Computed values

Q: What does rev-vdW-DF2 give for the reaction Ru(dmbd)(CO)3* → Ru(CH3C(CH)C(CH2)CH3)(CO)3* + H* on Ru(0001) precovered with 7.5 H per nm² (1.59 nm² cell, dmbd: 2,3-dimethylbutadiene) (remark: this method missed its lab check on clean surfaces' barriers; DFT didn't follow the whole path)?
A: The apparent activation energy relative to the gas-phase reactant is -3.03 eV and the difference in gas-referenced transition-state energy between the covered and clean surfaces (covered − clean) is 0.46 eV.

Task: estimate the r²SCAN+rVV10 result for planar-constrained hexagonal h-GaN with 4.17% of the cations replaced by B (εxx = εyy = -2% referred to the wurtzite phase's (0001) plane, one SQS realization, Ga₄₆B₂N₄₈) (remark: not checked against measurements).
Answer: a-axis length 3.088 angstrom and c-axis lattice parameter 5.534 angstrom